DFT results

compound & space group & system & method & result \\
\hline
Cs2GeCl5Br & I4mm & (100) face, 14.7 Å film & MS1 & theoretical band gap 2.5 eV \\
Pt2NiAl3 intermetallic & R3m & In_Al (site 1 of 3), 1 in 12 & PBEsol & substitution energy 1.2 eV \\
Pt2VS3Se3 & Cm & - & r²SCAN+D3(BJ) & energy of formation -0.6 eV per atom \\
RuCo4Al5 intermetallic & - & (101)-oriented film, about 11 Å thick ({510} on the underlying cubic axes), with Ge for the outermost Al & HSE06 & theoretical band gap 0.0 eV \\